Calculated properties

With DFT (r2SCAN), we obtain for MgGe2O5 in P-1, triclinic an average electron effective mass of 0.33 m_0. With RPBE, we obtain for Sc2TiSiO7 in Cm an average electron effective mass of 3.24 m_0. With DFT-PBEsol, we obtain for Mg3Cd5Hg2S2Se8 in Pm, monoclinic an average electron effective mass of 0.06 m_0. Calculations on ordered Ga0.8Al0.2P in I-4m2, tetragonal with RPBE (remark: doubtful) yield an average electron effective mass of 0.36 m_0. With PBE+D3(BJ), we obtain for Ga3Al3Sb5P in Cm, monoclinic an average electron effective mass of 0.20 m_0. Calculations on CuAlHfTiO6 in R3, rhombohedral with DFT-PBE (remark: doubtful) yield an average electron effective mass of 4.28 m_0. With PW91, we obtain for KNaLa2Sn4O12 in Pmm2, orthorhombic an average electron effective mass of 0.18 m_0. With DFT (LDA), we obtain for Sb2AsPO10 in C2 an average electron effective mass of 0.52 m_0. With SCAN, we obtain for a two-dimensional structure of Sn2GeSe6 in C2/m, monoclinic (1 layer) an average electron effective mass of 0.33 m_0. Calculations on AlInBPAs2 in C2221 with PBE+D3 yield an average electron effective mass of 0.12 m_0. With DFT (r2SCAN), we obtain for InGa2Al3As2P4 in Cm, monoclinic an average electron effective mass of 0.22 m_0. Calculations on Ga6P3SbAs2 in C2, monoclinic with DFT-PBE yield an average electron effective mass of 0.04 m_0.